DFT results

HSE06 ΔSCF on r2SCAN+rVV10 geometries gives a Cl atom (bonded to Si; accepting an H bond from N; one of 2 alike) of intact adsorbed SiCl4 on amorphous Si₃N₄ slab terminated by NH₂ (4.3 nm⁻²) and NH (4.3 nm⁻²) (adsorbate coverage of 0.86 per nm²) (remark: not checked against measurements; one small patch, and a learned potential made the glass; the surface is metastable, as it has a lower form; a bond of the surface opens) a core-level Cl 2p3/2 binding-energy shift (relative to Cl bonded to Si in gaseous SiCl4) of -3.45 eV. DD-PBE0 predicts that O interstitial in amorphous In-Ga-Zn-O (In:Ga:Zn = 1:3:6) (at a site where it rests at charge 0 as a peroxide ion, with O bonded to Ga at 1.93 Å, Ga at 1.95 Å, and O bonded to Zn at 1.97 Å, Zn at 2.05 Å) (remark: a learned potential made the glass; not checked against measurements, and a related check on crystals missed; one site in one model) has a transition level below conduction band (0/-2) of 1.68 eV and a transition level above valence band (0/-2) of 2.26 eV. r2SCAN-D4//ωB97X-D3(BJ) predicts that the gas-phase dissociation Sc(MeCp)2 → Sc(MeCp) + MeCp (remark: not checked against measurements) has a bond dissociation energy at 0 K of 4.24 eV. r2SCAN+rVV10 gives single Bi atom on free-standing graphene with a C monovacancy (remark: not checked against measurements) a barrier to pass through the sheet from where it lands of 7.34 eV.